Calculated properties

With r²SCAN, we obtain for K2Be2F7 [#12] a mean Bader charge on potassium atoms of 0.92 e, a mean Bader charge on beryllium atoms of 1.78 e and a mean Bader charge on fluorine atoms of -0.77 e.
Calculations on KMo2S4 [#3] with r²SCAN yield a V/N of 22 Å^3/atom.